| Formula | Symmetry | System | Theory | Result |
|---|---|---|---|---|
| Cd3SnPb2As3Sb3 | Cm | - | DFT (LDA) | N(E) within ~0.4 eV of EF 0.161 states/eV per atom; energy of mixing ΔE_mix (reference states: CdSnAsSb and CdPbAsSb, both in space group R3m) -0.704 meV/atom |
| Nb2Cr3Si | R-3m | neutral Cr_{Nb}, supercell of 24 atoms | DFT (r2SCAN) | mean outward displacement of first-shell atoms from the defect site -0.015 Å; maximum atomic displacement in the host lattice 0.043 Å |